| crystal | symmetry | system | theory | remark | result |
|---|---|---|---|---|---|
| HfTaN2 | P63/mmc | - | PET-MAD-S 1.6 (machine-learned potential) | - | volume 11.1 Å³/atom |
| tetragonal Li4 S4 Zr1 | I-42m, no. 121 | - | optB88-vdW | - | volume 22.0 Å³/atom |
| orthorhombic Ag4 Ca1 La1 | Imm2, no. 44 | - | LDA (VWN) | - | density of states within about 0.2 eV of the Fermi level 0.605 states/eV per atom |
| cubic Ba1 Si1 Sr1 | F-43m, no. 216 | - | PET-OMAD-S (machine-learned potential) | - | longitudinal speed of sound in a polycrystal 3.045 km/s; transverse speed of sound in a polycrystal 1.552 km/s; elastic Debye temperature 153.7 K |
| tetragonal Ga1 Ni2 Sc3 | P4/mmm, no. 123 | - | DFT (PBEsol) | - | bulk modulus 106 GPa |
| Pb2Sn2S3Se | R3m | - | hybrid DFT (HSE06) | - | formation energy -0.46 eV/atom |
| monoclinic Ca3 Cl3 S2 Se1 Tl3 | Cm, no. 8 | +1% uniaxial strain along [100] | DD-r²SCANH | - | calculated band gap 3.97 eV |
| tetragonal Mn2 P1 Si1 Y1 | I4mm, no. 107 | - | TM | - | magnetic moment 0.77 μB/atom |
| trigonal Ba1 Bi1 I6 K1 | P312, no. 149 | - | MACE-MPA-0 (machine-learned potential) | - | volume 53.3 Å³/atom |
| orthorhombic ordered BeTe0.5Se0.5 | Cmmm, no. 65 | - | r²SCAN+D3(BJ) | - | hole mass (harmonic mean over directions) 0.470 m_e; highest zone-centre vibration of the computed cell 549.7 cm⁻¹; energy of mixing from BeSe and BeTe in the P42/mnm structure 21.56 meV/atom |
| Ir5Pt3 | P4/mmm | - | hybrid DFT (HSE06) | without LO-TO splitting | highest zone-center phonon 204 cm-1 |
| Pd4Sn | P2/m | - | DFT (r2SCAN) | - | volume 17.4 Å³/atom |
| cubic Pd1 W3 | Pm-3n, no. 223 | - | PET-OMat-S (machine-learned potential) | without LO-TO splitting | highest zone-center phonon 232 cm-1 |
| trigonal As3 B3 Bi1 Ga1 | P3m1, no. 156 | - | DFT (PBEsol) | - | shear modulus (Hill average) 69.45 GPa; Young's modulus (Hill average) 168.2 GPa; elastic constant C11 188.2 GPa; elastic constant C12 55.49 GPa; elastic constant C13 33.96 GPa; elastic constant C33 253.3 GPa |
| rhombohedral ordered Cd0.5Hg0.5O | R-3m, no. 166 | - | DFT (PBEsol) | doubtful: two programs disagree under PBEsol | calculated band gap 0.32 eV |
| rhombohedral Co1 F6 Rb1 | R-3m, no. 166 | - | SCAN+rVV10 | - | formation energy -2.08 eV/atom |
| orthorhombic ordered HgSe0.75S0.25 | Amm2, no. 38 | -1.5% uniaxial strain along [010] | MACE-MPA-0 (machine-learned potential) | - | energy relative to the unstrained cell 0.577 meV/atom; uniaxial stress, positive in tension -0.395 GPa |
| hexagonal Cs1 H3 Pd1 | P63/mmc, no. 194 | - | DFT (PBEsol) | - | density 4.583 g/cm³; mean distance to the nearest neighbour 2.069 Å; lattice constant a 6.222 Å; lattice constant c 5.237 Å; mean distance from the Cs site to its 6 nearest neighbours 3.163 Å |
| tetragonal Ca2 Li1 N1 Rh1 | P4/mmm, no. 123 | - | hybrid DFT (HSE06) | - | volume 19.4 Å³/atom |
| La2Fe2Si2C | C2/m | - | DFT (r2SCAN) | - | volume 17.8 Å³/atom |
| orthorhombic In1 Mg2 Rh3 | Cmmm, no. 65 | - | DFT (r2SCAN) | - | lowest optical phonon at the zone centre (negative if imaginary) 84.91 cm⁻¹ |
| orthorhombic Bi1 La1 Y1 | Fmmm, no. 69 | - | DFT (PBEsol) | - | density of states within about 0.4 eV of the Fermi level 0.971 states/eV per atom |
| trigonal Cd1 S3 Zn2 | P3m1, no. 156 | +1.6% biaxial strain in the (11-20) plane | GLLB-SC | - | hole mass (harmonic mean over directions) 0.512 m_e |
| tetragonal Al1 Cd2 Li1 Se4 | I-4, no. 82 | at 4 GPa | HLE16 | - | mean electronic relative permittivity 4.605; long-wavelength refractive index (mean over directions) 2.146; birefringence (extraordinary less ordinary index) -0.031 |